DFT results

Ag2 Cu3 In1 (space group P3m1), neutral point defect Vac_Cu (site 1 of 6), 48-atom cell, μ_i = μ_i(pure element) | r2SCAN meta-GGA (remark: doubtful) | defect formation enthalpy ΔH_f 0.36 eV
ZnSe (space group R3m), neutral Se vacancy (site 4 of 4), 32-atom cell, Se-rich | MS1 (remark: doubtful: it includes the strain energy of another functional's geometry) | defect formation enthalpy ΔH_f 3.58 eV
Rh1 Ti2 (space group Cmcm), neutral point defect Vac_Ti (next to 4 Rh and 10 Ti), 36-atom supercell, Ti-rich conditions | PET-OMat-S (machine-learned potential) | defect formation enthalpy ΔH_f 2.04 eV
Ru2BiO6 (space group P-31m), neutral O vacancy, 27-atom cell, from the pure elements | DFT (PBEsol) | defect formation enthalpy ΔH_f 2.93 eV
Al3 Cu1 Rh4 (space group R-3m), neutral point defect Vac_Cu, 32-atom cell, μ_i = μ_i(pure element) | OFR2 (remark: doubtful: it includes the strain energy of another functional's geometry) | defect formation enthalpy ΔH_f 1.36 eV
Ge3 Si4 (space group I-4m2), neutral point defect Vac_Si (site 2 of 4), 28-atom supercell, Ge-rich conditions | HSE06 hybrid DFT (remark: doubtful: it includes the strain energy of another functional's geometry) | defect formation enthalpy ΔH_f 3.64 eV
K1 Na1 O4 Zn3 (space group Cm), neutral point defect Vac_O (next to 1 Na and 3 Zn), 27-atom cell, μ_i = μ_i(pure element) | DFT (PBEsol) | defect formation enthalpy ΔH_f 3.77 eV
Ga2 Mo1 Nb2 (space group P4/mbm), neutral point defect Nb_Ga, 30-atom cell, μ_i = μ_i(pure element) | HSE06 hybrid DFT (remark: doubtful: it includes the strain energy of another functional's geometry) | defect formation enthalpy ΔH_f 3.42 eV
Zr2Ti2CrN5 (space group I4/mmm), neutral Zr vacancy, 50-atom cell, from the pure elements | r2SCAN+rVV10 | defect formation enthalpy ΔH_f 3.62 eV
Cu1 Ni2 Ru1 (space group P-6m2), neutral point defect Ru_Cu, 36-atom cell, μ_i = μ_i(pure element) | DFT (PBEsol) | defect formation enthalpy ΔH_f 0.91 eV
Al4 B3 Ga1 P8 (space group Cm), neutral point defect Vac_P (site 5 of 6), 32-atom cell, μ_i = μ_i(pure element) | DFT (PBEsol) | defect formation enthalpy ΔH_f 1.96 eV
La3 Lu1 O6 (space group Pm), neutral point defect Vac_La (site 2 of 3), 30-atom cell, μ_i = μ_i(pure element) | r2SCAN+D3(BJ) | defect formation enthalpy ΔH_f 12.79 eV
WRh6Sn (space group P4/mmm), neutral Rh vacancy (next to 8 Rh and 4 Sn), 32-atom cell, from the pure elements | HSE06 hybrid DFT (remark: doubtful: it includes the strain energy of another functional's geometry) | defect formation enthalpy ΔH_f 1.61 eV
Ga3 In4 Sr1 (space group P4/mmm), neutral point defect In_Ga (8-fold site), 32-atom cell, μ_i = μ_i(pure element) | PET-OMAD-S (machine-learned potential) | defect formation enthalpy ΔH_f 0.22 eV
Cu3 Pd13 (space group Amm2), neutral point defect Vac_Cu (next to 1 Cu and 11 Pd), 32-atom supercell, Pd-rich conditions | r2SCAN meta-GGA | defect formation enthalpy ΔH_f 1.25 eV
Ag1 Ba2 Pd3 Sb4 (space group P-4m2), neutral point defect B_i, 30-atom cell, μ_i = μ_i(pure element) | optB88-vdW (remark: doubtful: it includes the strain energy of another functional's geometry) | defect formation enthalpy ΔH_f 2.10 eV